{"compound": "P63/mmc PdTe(10-10) on Ia-3 La2O3(110)", "method": "r2SCAN+rVV10", "closest atomic contact across the interface [Å]": 2.02, "interfacial dipole energy [eV]": 2.37}
{"compound": "B2 TiRe(110) on cubic La2Hf2O7(110)", "method": "r2SCAN+rVV10", "closest atomic contact across the interface [Å]": 1.98, "interfacial dipole energy [eV]": 2.02}
{"compound": "rhombohedral NiS(02-21) on cubic CdS(110)", "method": "r2SCAN+rVV10", "closest atomic contact across the interface [Å]": 2.21, "interfacial dipole energy [eV]": 0.269}
{"compound": "hexagonal Ti5Si3(10-10) on orthorhombic Zn2SnO4(100) [spinel (110)]", "method": "r2SCAN+rVV10", "closest atomic contact across the interface [Å]": 1.89, "interfacial dipole energy [eV]": -0.371}
{"compound": "Pm-3m CoAl(100) on F-43m YNiSb(100)", "method": "r2SCAN+rVV10", "closest atomic contact across the interface [Å]": 2.29, "interfacial dipole energy [eV]": 0.593}
{"compound": "hexagonal YGa2(11-20) on orthorhombic Na2PtO2(001)", "method": "r2SCAN+rVV10", "closest atomic contact across the interface [Å]": 2.13, "interfacial dipole energy [eV]": 1.82}
{"compound": "tetragonal ZrS(001) on rhombohedral KYS2(10-14)", "method": "r2SCAN+rVV10", "closest atomic contact across the interface [Å]": 2.93, "interfacial dipole energy [eV]": 0.344}
{"compound": "L12 NbIr3(110) on orthorhombic Ca3GeO(121)", "method": "r2SCAN+rVV10", "closest atomic contact across the interface [Å]": 2.42, "interfacial dipole energy [eV]": 2.62}
{"compound": "cubic ScPt3(100) on cubic CoCr2O4(100)", "method": "r2SCAN+rVV10", "closest atomic contact across the interface [Å]": 1.94, "interfacial dipole energy [eV]": -0.887}
{"compound": "hexagonal Ti2AlC(0001) on orthorhombic MoO3(100)", "method": "r2SCAN+rVV10", "closest atomic contact across the interface [Å]": 1.95, "interfacial dipole energy [eV]": -1.69}
{"compound": "Pbcn FeAl3Si2(110) on R-3c Al2O3(0001)", "method": "r2SCAN+rVV10", "closest atomic contact across the interface [Å]": 1.88, "interfacial dipole energy [eV]": 1.22}
{"compound": "hexagonal TaB2(10-11) on hexagonal WSe2(0001)", "method": "r2SCAN+rVV10", "closest atomic contact across the interface [Å]": 2.87, "interfacial dipole energy [eV]": 0.327}
{"compound": "Pm-3m ZrIr3(100) on Fm-3m YN(100)", "method": "r2SCAN+rVV10", "closest atomic contact across the interface [Å]": 2.27, "interfacial dipole energy [eV]": 1.95}
{"compound": "rhombohedral Sb(0001) on α-ThSiO4(100)", "method": "r2SCAN+rVV10", "closest atomic contact across the interface [Å]": 3.03, "interfacial dipole energy [eV]": -0.0276}
{"compound": "Fm-3m Al(100) on I4/mmm BaO2(001)", "method": "r2SCAN+rVV10", "closest atomic contact across the interface [Å]": 1.70, "interfacial dipole energy [eV]": 0.486}
{"compound": "fluorite-type NiSi2(111) on cubic GaAs(110)", "method": "r2SCAN+rVV10", "closest atomic contact across the interface [Å]": 2.35, "interfacial dipole energy [eV]": 0.112}
{"compound": "hexagonal Hf2S(0001) on corundum-type Mg4Nb2O9(0001)", "method": "r2SCAN+rVV10", "closest atomic contact across the interface [Å]": 2.12, "interfacial dipole energy [eV]": 2.47}
{"compound": "bcc Nb(110) on cubic LaAlO3(110)", "method": "r2SCAN+rVV10", "closest atomic contact across the interface [Å]": 2.16, "interfacial dipole energy [eV]": 1.63}
{"compound": "fcc Au(100) on tetragonal Rb2CaH4(001)", "method": "r2SCAN+rVV10", "closest atomic contact across the interface [Å]": 1.79, "interfacial dipole energy [eV]": 3.97}
{"compound": "fcc Al(110) on monoclinic PbTi3O7(100), coincidence cell 3", "method": "r2SCAN+rVV10", "closest atomic contact across the interface [Å]": 1.80, "interfacial dipole energy [eV]": 0.984}
{"compound": "trigonal Co2AlSi2(01-11) on tetragonal BaTiO3(100)", "method": "r2SCAN+rVV10", "closest atomic contact across the interface [Å]": 1.72, "interfacial dipole energy [eV]": 0.363}
{"compound": "CsCl-type NdHg(111) on cubic HfO2(111)", "method": "r2SCAN+rVV10", "closest atomic contact across the interface [Å]": 2.31, "interfacial dipole energy [eV]": 0.501}
{"compound": "monoclinic Pt3Si(10-1) on orthorhombic P(010)", "method": "r2SCAN+rVV10", "closest atomic contact across the interface [Å]": 2.26, "interfacial dipole energy [eV]": 0.767}
{"compound": "Fd-3m YRh2(100) on P4/nmm WO3(001)", "method": "r2SCAN+rVV10", "closest atomic contact across the interface [Å]": 2.16, "interfacial dipole energy [eV]": -2.84}
{"compound": "Fm-3m Ir(111) on P-3m1 SrMg2Sb2(0001)", "method": "r2SCAN+rVV10", "closest atomic contact across the interface [Å]": 2.66, "interfacial dipole energy [eV]": 2.57}
{"compound": "Fm-3m Pt(100) on P42/nmc ZrO2(001), fit 2", "method": "r2SCAN+rVV10", "closest atomic contact across the interface [Å]": 2.01, "interfacial dipole energy [eV]": 0.539}
{"compound": "cubic Fe(110) on cubic ZnSe(110)", "method": "r2SCAN+rVV10", "closest atomic contact across the interface [Å]": 2.44, "interfacial dipole energy [eV]": 0.866}
{"compound": "Heusler Co2FeSi(111) on cubic Rb2PbCl6(111)", "method": "r2SCAN+rVV10", "closest atomic contact across the interface [Å]": 2.35, "interfacial dipole energy [eV]": -0.881}
{"compound": "cubic CoSi2(110) on tetragonal Ba2SnO4(001)", "method": "r2SCAN+rVV10", "closest atomic contact across the interface [Å]": 1.77, "interfacial dipole energy [eV]": 2.22}
{"compound": "C49 ZrSi2(010) on cubic Ge(100)", "method": "r2SCAN+rVV10", "closest atomic contact across the interface [Å]": 2.58, "interfacial dipole energy [eV]": -1.09}
{"compound": "Fm-3m YB12(110) on F-43m ZnS(110)", "method": "r2SCAN+rVV10", "closest atomic contact across the interface [Å]": 1.95, "interfacial dipole energy [eV]": -0.238}
{"compound": "monoclinic HfZrO4(001) [ferroelectric hafnia (100)] on pyrochlore Ca2Ta2O7(100)", "method": "r2SCAN+rVV10", "closest atomic contact across the interface [Å]": 2.02, "interfacial dipole energy [eV]": -0.838}